Computed values

When O2 on Os(0001) subjected to -1% strain in the presence of 3/4 ML of O adatoms is calculated with the mean of r²SCAN and BEEF-vdW, the energy barrier for O2 dissociation is 0.70 eV, the O2 adsorption energy (dissociative) is -2.16 eV and the φ of the starting surface before O2 is added is 6.20 eV.
When O2 on W(110) precovered with 3/4 ML O is calculated with r²SCAN (VASP), the energy barrier for O2 dissociation is 0.00 eV, the O2 adsorption energy (dissociative) is -7.52 eV and the φ of the starting surface before O2 is added is 5.88 eV.
When O2 on Pt(111), with oxygen at 3/8 ML, away from the pair is calculated with PET-MAD (a learned potential, free layers: 2, layers: 4), the energy barrier for O2 dissociation is 0.00 eV and the O2 adsorption energy (dissociative) is -1.92 eV.